{"formula": "BaSm2PtO5", "sg": "P4/mbm", "case": "(100) surface, ending in Sm over 2 O, from the bulk band edges", "xc": "hybrid DFT (HSE06)", "remark": "4f levels left out", "E_vac − E_VBM [eV]": 4.22}